First-principles data

Ca2P (No. 139) by r2SCAN+rVV10 -> average Bader charge of Ca 1.27 e, average Bader charge of P -2.16 e